First-principles data

optB88-vdW gives ZrMoSi4 (space group Cmme) a volume per atom of 15.5 Å3/atom.